Computed values

r2SCANh predicts that W8Sb16O47S (space group P1) has a computed band gap with spin-orbit coupling of 2.16 eV and an energy above competing phases of 14 meV/atom.

HSE06 hybrid DFT gives Lu16NiTi15O56 (space group R-3m) a computed band gap with spin-orbit coupling of 3.04 eV.

HSE06 hybrid DFT predicts that Mg3Zn15Ge2F40 (space group P1) has a computed band gap with spin-orbit coupling of 4.83 eV and an energy above competing phases of 39 meV/atom.

r2SCANh predicts that BiRhHf15Ti7O48 (space group Cmm2) has a computed band gap with spin-orbit coupling of 2.39 eV, a density of 8.00 g/cm³ and an energy above competing phases of 60 meV/atom.

HSE06 hybrid DFT gives Cs8Zn11GeS16 (space group P1) a computed band gap with spin-orbit coupling of 2.82 eV.

HSE06 hybrid DFT predicts that FeGeSi30 (space group P1) has a computed band gap with spin-orbit coupling of 1.21 eV.

r2SCANh gives Zn12Sn12BiAs6P17 (space group C2) a computed band gap with spin-orbit coupling of 1.24 eV, a density of 4.99 g/cm³ and an energy above competing phases of 17 meV/atom.

HSE06 hybrid DFT gives TlHo3(AsO4)4 (space group P-4m2) (remark: 4f levels left out) a computed band gap with spin-orbit coupling of 3.89 eV.

r2SCAN+U gives Ba4Mn3Cr(SO4)8 (space group C2) a computed band gap with spin-orbit coupling of 1.98 eV.

HSE06 hybrid DFT gives Sb20S3F54 (space group P1) a computed band gap with spin-orbit coupling of 3.94 eV.

HSE06 hybrid DFT gives Mg8Mo16O55Te (space group P1) a computed band gap with spin-orbit coupling of 2.65 eV and an energy above competing phases of 25 meV/atom.

r2SCANh gives Ag14BiIn7Ga6O28 (space group P-3) a computed band gap with spin-orbit coupling of 1.65 eV, a density of 7.37 g/cm³ and an energy above competing phases of 53 meV/atom.

HSE06 hybrid DFT predicts that Hf5Ge2Si3O20 (space group I-4) has a computed band gap with spin-orbit coupling of 6.45 eV.

r2SCANh predicts that Ag14CuIn6Ga7O28 (space group P-3) has a computed band gap with spin-orbit coupling of 1.25 eV, a density of 7.30 g/cm³ and an energy above competing phases of 52 meV/atom.

r2SCANh predicts that PbLa7GaAl7O24 (space group R3) has a computed band gap with spin-orbit coupling of 1.50 eV, a density of 6.89 g/cm³ and an energy above competing phases of 36 meV/atom.

r2SCANh predicts that La16In15IrO48 (space group P-1) has a computed band gap with spin-orbit coupling of 2.53 eV, a density of 7.34 g/cm³ and an energy above competing phases of 4 meV/atom.

r2SCANh gives TlCuZn10S12 (space group P3) a computed band gap with spin-orbit coupling of 1.74 eV and an energy above competing phases of 9 meV/atom.

r2SCANh gives Ag15Ge2P15N32 (space group P2) a computed band gap with spin-orbit coupling of 2.70 eV, a density of 6.25 g/cm³ and an energy above competing phases of 136 meV/atom.

HSE06 hybrid DFT predicts that Tl6W2TeO18 (space group P21) has a computed band gap with spin-orbit coupling of 1.83 eV.

HSE06 hybrid DFT predicts that Zn8SeS7 (space group Pmn21) has a computed band gap with spin-orbit coupling of 2.84 eV.

HSE06+D3 gives (NO2)8(IF6)(PF6)7 (space group Cmmm) a computed band gap with spin-orbit coupling of 3.24 eV, a density of 2.64 g/cm³ and an energy above competing phases of 17 meV/atom.

r2SCANh predicts that Lu4Ta12O35S (space group P1) has a computed band gap with spin-orbit coupling of 3.23 eV and an energy above competing phases of 37 meV/atom.

HSE06 hybrid DFT gives Pr8CoV3O16(AsO4)4 (space group I-4) (remark: 4f levels left out) a computed band gap with spin-orbit coupling of 2.84 eV.

HSE06+D3 gives GeSi17C18 (space group Pm) a computed band gap with spin-orbit coupling of 3.03 eV and an energy above competing phases of 21 meV/atom.